Crystal  Symmetry  Theory  Result
Sr3Ca  Pm-3m  DFT-r2SCAN  CIE 1976 lightness 89; CIELAB a* -4; b* (CIELAB color) 12; CIE 1976 a,b chroma 13
orthorhombic VCr2Ir5  Immm  DFT-r2SCAN  K_0 289 GPa
monoclinic TlPbMnCl5  C2/c  r2SCAN+U+rVV10  thallium 6s occupation number per atom 2.0; Tl 6s-band center vs. VBM (occupied states) -3.02 eV; thallium 6p occupation number per atom 0.7; lead 6s occupation number per atom 2.0; Pb 6s-band center vs. VBM (occupied states) -5.87 eV; lead 6p occupation number per atom 1.2
tetragonal Ba5Ge3F  I4/mcm  DFT-r2SCAN  K_0 30 GPa